At the r²SCAN level, In₂Ga₃N₃Sb₂ (space group R3m) (remark: doubtful) shows a near-Fermi-level density of states (DOS, window half-width ≈ 0.2 eV) of 0.154 states/eV per atom.
According to HLE17, Y₂ZnNiB₂N₂ (space group P4̄m2) has a near-Fermi-level density of states (DOS, window half-width ≈ 0.2 eV) of 0.336 states/eV per atom.